First-principles data

crystal, system, functional, remark, a_iso(⁶⁷Zn) [MHz], b(⁶⁷Zn) (hyperfine convention A∥ = a + 2b) [MHz]
ZnO, "N_O-Na_Zn pair, charge +2, spin 1, about C1 symmetry, nucleus: Zn with 3 O at 1.92 to 1.94 Å and 1 N at 2.10 Å, 2.1 Å from the atom with the most spin", HSE06, the isotropic part lacks core polarization, 4.64, 3.55